First-principles data

Crystal; Symmetry; Functional; Volume [Å³/atom]
NaAgPtCl₆; P312, trigonal; DFT (PBEsol); 25
Au₂CdSiS₃Te; Cm, monoclinic; DFT (PBEsol); 23
ScTiSnN; P-6m2, hexagonal; BEEF-vdW; 16
InZnF₃; Pm-3m, cubic; DFT (PBEsol); 14